Calculations on solid Ir2(cod)2Cl2 (molecular crystal, space group Pbca, Z = 8) with rev-vdW-DF2 yield a mean Ir-Cl bond length of 2.409 Å, a mean Ir-C bond length of 2.112 Å, a mean bridged Ir-Ir distance of 2.892 Å, a shortest intermolecular H-H contact of 2.01 Å, a shortest intermolecular Cl-H contact of 2.76 Å and a shortest intermolecular Cl-C contact of 3.38 Å.